Simulation summary

monoclinic zirconium oxide, vacancy–yttrium defect pair (Vac_O–Y_Zr), charge 0, spin 1/2, on the O site with 3 Zr at a mean 2.09 Å, about C1 symmetry, nucleus: Zr with 6 O at 2.05 to 2.27 Å, 3.49 Å from the atom with the most spin by PBEsol on HSE06 geometries (remark: hardly checked against measurements for such a metal; much of the isotropic part may be the PAW potential's error; the isotropic part is numerically unsure by about 3 MHz; the orbital term is left out, and may be large; the isotropic part lacks core polarization) -> ⁹¹Zr isotropic hyperfine coupling constant -40.8 MHz